First-principles data

| formula | system | functional | remark | E_B(O 1s) − ⟨E_B(O 1s, defect-free film)⟩ [eV] |
|---|---|---|---|---|
| a-InGaZnO4 cooled at a rate of 3 × 10¹² K/s | O atom (of a hydroxyl; neighbours Zn at 1.97 Å (which has 4 O), Zn at 2.05 Å (4 O), In at 2.22 Å (5 O); H at 0.984 Å; 0.98 Å from the defect) at an O vacancy holding two H (charge +2; as one H on metal and a hydroxyl; the missing O was bonded to 3 Ga; nearest metals Ga at 1.6 Å, Ga at 2.1 Å, Ga at 2.7 Å, Ga at 2.9 Å and In at 3.4 Å) | HSE06 ΔSCF on r2SCAN geometries | a learned potential made the glass; includes a lasting rearrangement of the glass; without the cell's charged background, about 0.2 eV higher per unit of positive charge | 1.29 |